Crystal, Space group, Method, Elastic stiffness constant C11 [GPa], Elastic stiffness constant C12 [GPa], Elastic stiffness constant C13 [GPa], Elastic stiffness constant C22 [GPa], Elastic stiffness constant C23 [GPa], Elastic stiffness constant C33 [GPa]
orthorhombic Ag3AlMgZn, "Cmcm, orthorhombic", DFT (r2SCAN), 106, 91.5, 74.9, 101, 84.3, 116